DFT results

Ra₂BaZrO₅ (space group Ima2, no. 46); r2SCAN; energy of formation -3.0 eV/atom
Gd2Pt (space group Pnma); r2SCAN; energy of formation -0.9 eV/atom
Sr₈Mn₈O₂₁ (space group P2/m, no. 10); r²SCANh; energy of formation -2.6 eV/atom
Nb₃TeCl₇ (space group P3m1, no. 156); r²SCAN+rVV10; energy of formation -1.5 eV/atom